Relaxed structures from a DFT study of the reaction SiH(CH3)3* → Si(CH3)3* + H* on Mo(110) precovered with 5.3 Br per nm²

They can include metastable forms and reference structures, such as a clean host or a free molecule. Learned potentials proposed many of the starting structures, and made any amorphous part.

A slab (Br6Mo64), relaxed in rev-vdW-DF2 with the first 32 atoms held:
70
Lattice="10.9074 0 0 -3.6358 10.2836 0 0 0 25" pbc="T T F"
Mo 0 0 6
Mo 2.727 0 6
Mo 5.454 0 6
Mo 8.181 0 6
Mo -0.909 2.571 6
Mo 1.818 2.571 6
Mo 4.545 2.571 6
Mo 7.272 2.571 6
Mo -1.818 5.142 6
Mo 0.909 5.142 6
Mo 3.636 5.142 6
Mo 6.363 5.142 6
Mo -2.727 7.713 6
Mo 0 7.713 6
Mo 2.727 7.713 6
Mo 5.454 7.713 6
Mo 0.909 1.285 8.226
Mo 3.636 1.285 8.226
Mo 6.363 1.285 8.226
Mo 9.089 1.285 8.226
Mo 0 3.856 8.226
Mo 2.727 3.856 8.226
Mo 5.454 3.856 8.226
Mo 8.181 3.856 8.226
Mo -0.909 6.427 8.226
Mo 1.818 6.427 8.226
Mo 4.545 6.427 8.226
Mo 7.272 6.427 8.226
Mo -1.818 8.998 8.226
Mo 0.909 8.998 8.226
Mo 3.636 8.998 8.226
Mo 6.363 8.998 8.226
Mo 2.735 0.014 10.425
Mo 4.553 2.557 10.444
Mo 9.982 2.585 10.435
Mo 2.705 7.719 10.447
Mo 1.826 10.253 10.446
Mo 0.004 0.013 10.469
Mo 8.187 0.001 10.465
Mo 1.81 2.578 10.475
Mo 7.27 2.576 10.466
Mo 0.905 5.134 10.466
Mo 3.633 5.134 10.489
Mo 6.359 5.133 10.503
Mo 9.084 5.152 10.458
Mo -2.713 7.717 10.452
Mo 0.004 7.709 10.476
Mo 5.453 7.716 10.471
Mo 0.923 1.269 12.56
Mo 3.634 1.296 12.6
Mo 6.327 1.326 12.551
Mo 2.832 3.774 12.618
Mo 8.267 3.773 12.618
Mo -0.904 6.397 12.591
Mo 4.481 6.506 12.555
Mo -1.847 9.008 12.649
Mo 6.405 8.971 12.584
Mo 0.848 9.054 12.57
Mo 9.114 1.242 12.654
Mo -0.049 3.891 12.65
Mo 1.794 6.419 12.716
Mo 7.266 6.438 12.717
Mo 3.644 9.015 12.724
Mo 5.438 3.886 12.78
Br 6.955 2.7 14.739
Br 1.506 4.525 14.748
Br 5.559 5.801 14.781
Br -1.967 7.387 14.778
Br 1.984 8.229 14.755
Br 5.328 9.839 14.795
